Simulation summary

According to GGA-PBEsol, a neutral Ti vacancy (site 1 of 4) in Hf3ZrTi4Si8 in Pm (32-atom cell) has a mean outward shift of the defect site's first shell of neighbours of -0.070 Å and a largest shift of a host atom of 0.111 Å. At the SevenNet-l3i5 (machine-learned potential) level, neutral Vac_Br (7-fold site) in ThBaBr₆ in Pmma, no. 51 (32-atom cell, from the pure elements) (remark: doubtful: it includes the strain energy of another functional's geometry) shows a formation energy of 1.82 eV. At the PET-OMat-S (machine-learned potential) level, Ti2NbTa2C5 in C2/m shows a bulk modulus of 279 GPa. According to GGA-PBE, neutral Niᵢ in NiVSi in F-43m, no. 216 (24-atom cell, from the pure elements) (remark: doubtful: it includes the strain energy of another functional's geometry) has a formation energy of 0.07 eV. At the GGA-PBE level, As_Te (next to 4 Cd) in Cd₂MgTe₃ in P3m1, no. 156 (1 in 12) (remark: doubtful) shows a net spin moment of the cell of 0.422 μB and a largest spin moment on one atom of 0.068 μB. According to r²SCAN+rVV10, a (110) slab of full-Heusler AlMn₂V (8.2 Å film) (remark: doubtful) has a work function of 4.91 eV. At the GGA-PBE level, In_Si in C54-titanium disilicide (under +2.4% of biaxial strain in the (001) plane, 1 in 24) shows a lattice constant a of 4.919 Å, a lattice constant b of 8.463 Å, a lattice constant c of 8.583 Å, a mean distance from the doped site to its 10 nearest neighbours of 2.809 Å and a change in volume per atom of 0.851 %. At the PET-OMAD-S (machine-learned potential) level, ordered Hf₀.₂₅Zr₀.₇₅N in Pm-3m, no. 221 shows a volume of 11.7 Å³/atom. At the GGA-PBE level, a (110) slab of L10 PtCo in P4/mmm, no. 123 (9.4 Å film) shows a net magnetic moment of 1.15 μB/atom. At the GGA-PBE level, a (11-20) slab of MoNbCN in P6₃mc, no. 186 (4.4 Å film) shows a density of states within about 0.2 eV of the Fermi level of 0.744 states/eV per atom. At the HSE06@PBE level, AgCd2CCl in Pm shows a calculated widest gap near the Fermi level of 1.711 eV and a calculated gap between filled and empty levels of 1.711 eV. At the r²SCAN level, the (001) surface of TiO2 in Pnma (9.0 Å film) shows a surface energy of 0.84 J/m2. Experiment gives TiO2 (rutile, P42/mnm) a mean surface energy of 2.2 J/m² (calorimetry). According to GGA-PBE, the (101) surface of CuO in P42/mmc (10.1 Å film) (remark: doubtful: it includes the strain energy of another functional's geometry) has a surface energy of 0.84 J/m2. According to r²SCAN+SOC, Zr3Ti11MoN15 in Cm has a density of states within about 0.4 eV of the Fermi level of 0.391 states/eV per atom. According to HSE06@PBE, a sheet of NaNbCl6 in P21/c (2 layers) has an ionization energy of 8.59 eV. At the DFT-LDA level, 4H(b)-tantalum(IV) selenide shows a density of states within about 0.4 eV of the Fermi level of 0.543 states/eV per atom. At the GGA-PBEsol level, a (001) slab of MnP-type chromium(III) phosphide (11.8 Å film) (remark: doubtful) shows a density of states within about 0.2 eV of the Fermi level of 1.016 states/eV per atom. At the r²SCAN level, Ga substituting for Ni (site 3 of 3) in Rb4Pd3Ni3S8 in C2 (1 in 6) shows a substitution energy of 0.85 eV. At the r²SCAN level, a (100) slab of Ca₄PSbO in I4mm, no. 107 (11.3 Å film) shows a work function of 3.05 eV. At the GGA-PBE level, ordered SnSe₀.₅S₁.₅ in R-3m, no. 166 shows a lattice constant a of 7.616 Å and a lattice constant c of 18.17 Å. At the optB86b-vdW level, a (11-20) slab of TaTiLaO₆ in P312, no. 149 (10.5 Å film) shows an ionization energy of 6.90 eV. At the r²SCAN level, a (110) slab of zinc-blende tin monocarbide (9.0 Å film, hydrogen-capped) shows a calculated smallest direct gap of 1.953 eV. According to GGA-PBE, a (100) slab of BaLi₂Si in Pmmn, no. 59 (4.7 Å film) has a mean distance to the nearest neighbour of 2.730 Å, a distance between the film's outermost nuclei of 2.610 Å and a shortest distance between two atoms of 2.582 Å. At the HSE03 level, a (11-20) slab of Zn₃BeS₃Se in P3m1, no. 156 (5.6 Å film) shows a calculated smallest direct gap of 3.487 eV.